formula & space group & system & method & remark & result \\
\hline
D03 Cu3Al & Fm-3m & Pt substituting for Cu (next to 4 Al and 4 Cu), 1 in 24 & PBE & doubtful: the k-mesh, or the interpolation on it, may be too coarse & density of states within about 0.4 eV of the Fermi level 0.263 states/eV per atom \\
ordered AlAs$_{0.5}$P$_{0.5}$ & P$\bar{4}$m2, No. 115 & neutral Li interstitial, 64-atom cell, from the pure elements & MACE-MPA-0+D3(BJ) (machine-learned potential) & - & formation energy -0.43 eV \\